Calculated properties

Within PET-OMat-S (machine-learned potential), W2PdPtNi2 (#99) is found to have an incompressibility of 232 GPa.
Within PET-OMat-S (machine-learned potential), Cr3PtAu4 (#10) is found to have a formation energy of 0.09 eV atom⁻¹.
RbAgSiCl6 (#149) (2 GPa) was studied in DFT (PBEsol), where its computed lowest direct bandgap equals 2.636 eV.
Pt2Mo-type VNi2 (#71) (+3.6% biaxial strain parallel to (001)) was studied in DFT-LDA, where its D(E) averaged from about 0.2 eV below to about 0.2 eV above E_F equals 0.965 states/eV per atom and its avg. Fermi velocity v_F equals 3.212 10⁵ m/s.
Mg2CuGaSe4 (#82) (6 GPa) was studied in GLLB-SC, where its electron band mass equals 0.20 m_e.
Within r2SCAN meta-GGA, Cd3Sn4S3Se4 (#160) is found to have a formation energy of -0.51 eV atom⁻¹.
Within DFT (PBEsol), Au2SnBi (#156) is found to have a D(E) averaged from about 0.4 eV below to about 0.4 eV above E_F of 0.397 states/eV per atom.
BaLi4GeSi2 (#123) was studied in SevenNet-0 (machine-learned potential) (remark: doubtful: it relaxed to a cell whose proportions differ from the given one's by over 8%), where its lowest optical-branch frequency at the BZ center (negative for an imaginary mode) equals 68.76 1/cm.
Within BLYP+D3, Zn4SnSiO8 (#156) is found to have an electron band mass of 0.26 m_e.
GaAl6BN8 (#156) was studied in DFT-LDA (remark: doubtful: it includes the strain energy of another functional's geometry), where its formation energy equals -1.50 eV atom⁻¹.
MgVO3 (#63) (-3% biaxial strain parallel to (010)) was studied in HSE06 hybrid DFT, where its computed band gap equals 3.94 eV.
In5GaSb6 (P3m1) was studied in r2SCAN meta-GGA, where its formation energy equals -0.22 eV atom⁻¹.